| Crystal | Space group | Theory | Remark | Result |
|---|---|---|---|---|
| rhombohedral MoS<sub>2</sub> (0001) on a cubic GaSb (111)A substrate | - | r2SCAN+rVV10 with HSE06 band edges | - | ΔE<sub>v</sub> (MoS<sub>2</sub> relative to GaSb) -0.536 eV; ΔE<sub>c</sub> (MoS<sub>2</sub> relative to GaSb) 0.260 eV |
| YGa3 | Pm-3m | r2SCAN | - | density ρ 6.46 g/cm^3; energy relative to the most stable decomposition products 53 meV atom⁻¹; cohesive energy per atom 3.70 eV atom⁻¹; N(E<sub>F</sub>) 0.43 per eV per atom |
| P6/mmm AlB2(0001) on P63/mmc Os(0001), fit 2 | - | r2SCAN+rVV10 | - | ideal work of separation 4.85 J m-2; minimum interfacial distance 2.46 angstrom; work function difference (AlB<sub>2</sub> minus Os) -1.09 eV |
| 2D heterostructure HfNBr/WSi<sub>2</sub>N<sub>4</sub> | - | r2SCAN+rVV10 with HSE06 band edges | this method failed a lab check: barrier for holes | ΔE<sub>v</sub> (WSi<sub>2</sub>N<sub>4</sub> relative to HfNBr) 1.33 eV |
| Pt (111)/monolayer antimonene junction | - | r2SCAN+rVV10 with HSE06 band edges | this method failed a lab check: a barrier's change between two contacts, against spectra | φ<sub>Bn</sub> 0.961 eV; φ<sub>Bp</sub> 0.509 eV |
| Ta<sub>5</sub>Si<sub>3</sub> deposited on Ge (100) | - | r2SCAN with HSE06 band edges | - | φ<sub>Bn</sub> 0.579 eV; φ<sub>Bp</sub> 0.0741 eV |
| monolayer WSe2 on Pt(100) | - | r2SCAN+rVV10 with HSE06 band edges | this method failed a lab check: a barrier's change between two contacts, against spectra | φ<sub>Bn</sub> 1.07 eV; φ<sub>Bp</sub> 0.679 eV |
| Al<sub>0.5625</sub>Ga<sub>0.4375</sub>As<sub>0.8125</sub>P<sub>0.1875</sub>–Al<sub>0.5</sub>Ga<sub>0.5</sub>As heterointerface grown on GaAs(001) | - | HSE06 + spin-orbit coupling | - | ΔE<sub>c</sub> (Al<sub>0.5</sub>Ga<sub>0.5</sub>As relative to Al<sub>0.5625</sub>Ga<sub>0.4375</sub>As<sub>0.8125</sub>P<sub>0.1875</sub>) 0.138 eV; ΔE<sub>v</sub> (Al<sub>0.5625</sub>Ga<sub>0.4375</sub>As<sub>0.8125</sub>P<sub>0.1875</sub> relative to Al<sub>0.5</sub>Ga<sub>0.5</sub>As) -0.102 eV; calculated E<sub>g</sub>(Al<sub>0.5625</sub>Ga<sub>0.4375</sub>As<sub>0.8125</sub>P<sub>0.1875</sub>) 1.92 eV; calculated E<sub>g</sub>(Al<sub>0.5</sub>Ga<sub>0.5</sub>As) 1.96 eV |
| cubic SrS (100) covered by monoclinic Cu<sub>6</sub>Sn<sub>5</sub> (110) | - | r2SCAN+rVV10 | - | minimum interfacial distance 2.28 angstrom; interfacial dipole energy 1.69 eV |
| InAs–In<sub>0.8125</sub>Al<sub>0.125</sub>Ga<sub>0.0625</sub>P heterointerface grown on GaP<sub>0.1875</sub>Sb<sub>0.8125</sub>(001) | - | HSE06 + spin-orbit coupling | - | ΔE<sub>c</sub> (In<sub>0.8125</sub>Al<sub>0.125</sub>Ga<sub>0.0625</sub>P relative to InAs) 0.625 eV; ΔE<sub>v</sub> (InAs relative to In<sub>0.8125</sub>Al<sub>0.125</sub>Ga<sub>0.0625</sub>P) 0.408 eV; calculated E<sub>g</sub>(InAs) 0.315 eV; calculated E<sub>g</sub>(In<sub>0.8125</sub>Al<sub>0.125</sub>Ga<sub>0.0625</sub>P) 1.35 eV |
| cubic Rh (111) covered by cubic ZrN (100) | - | r2SCAN+rVV10 | - | ideal work of separation 3.57 J m-2; minimum interfacial distance 2.62 angstrom; work function difference (ZrN minus Rh) -3.05 eV |
| TiO<sub>2</sub> (100) (P4<sub>2</sub>/mnm) covered by cubic LiH (100), lattice match 3 | - | r2SCAN+rVV10 | - | ideal work of separation 0.906 J m-2; minimum interfacial distance 1.79 angstrom; interfacial dipole energy -1.46 eV |